According to r²SCAN ΔSCF on r²SCAN+rVV10 geometries, a surface Ti atom (bonded to 4 O, and to O of the adsorbate; 1.5 Å below the adsorbate-free surface's top heavy atom) beside the adsorbed product of the step OH* + tBuOH → OtBu* + H2O on OH-terminated anatase TiO2(001) (4.7 terminal OH nm⁻²) (coverage = 0.78/nm2) (remark: the real surface's full reconstruction is left out; its calibration, in a metal, may not carry over; the product may have lower forms; less sure for a transition metal in a compound) has a Ti 2p3/2 binding energy (referenced to the vacuum level of the adsorbate-free surface, calibrated to one measured line) of 463.13 eV.
According to PBEsol ΔSCF on r²SCAN+rVV10 geometries, a Ti atom (bonded to 4 N, and to O of the surface) of intact adsorbed Ti(NMe2)4 on ZrO2(-111) (monoclinic, hydroxylated, bridging OH at 4.5 nm⁻²) (coverage = 0.75/nm2) (remark: its lab check passed, but had no case like this; its calibration, in a metal, may not carry over; a bond of the surface opens; less sure for a transition metal in a compound) has a Ti 2p3/2 binding energy (referenced to the vacuum level of the adsorbate-free surface, calibrated to one measured line) of 460.61 eV.
According to RPBE ΔSCF on r²SCAN+rVV10 geometries, a surface Ti atom (bonded to 8 Si, and to F of the adsorbate; 0.2 Å above the adsorbate-free surface's top heavy atom) beside reacted CF (split into C (on Si and Ti) and F (on Ti)) on clean C54-TiSi2(001) (coverage = 0.64/nm2) (remark: its lab check passed, but had no case like this; the thin slab distorts; the surface is metastable, as it has a lower form; its calibration, in a metal, may not carry over; other products may be lower) has an EB(Ti 2p3/2) (EF = 0, calibrated to one experimental line) of 454.46 eV.
According to r²SCAN ΔSCF on r²SCAN+rVV10 geometries, a surface Ti atom (bonded to 5 N, and to S of the adsorbate; 0.1 Å below the adsorbate-free surface's top heavy atom) beside intact adsorbed SO2 on clean TiN(100) (coverage = 0.86/nm2) (remark: its lab check passed, but had no case like this; its calibration, in a metal, may not carry over) has an EB(Ti 2p3/2) (EF = 0, calibrated to one experimental line) of 454.79 eV.
According to r²SCAN ΔSCF, a Ti atom (bonded to 3 O at 2.17 to 2.39 Å, 2 Al at 2.59 to 3.01 Å and 1 Ti at 3.33 Å; 3.2 Å from the defect's centre; 1.0 Å outside the electrode's outer plane) at F on C's site (2.1 Å into the electrode from the electrode's outer plane) in a stack of monoclinic HfO2(001) sandwiched between Ti3AlC(001) electrodes (remark: atoms' shifts narrowly missed their lab check; one small model of the interface; includes a wider rearrangement of the stack; the stack's own moments are left out) has a Ti 2p3/2 core-electron binding energy (CEBE) from the Fermi level, with one-line calibration to experiment of 454.56 eV and a Ti 2p binding energy shift with respect to the average peak position within the electrode without the defect of 0.38 eV.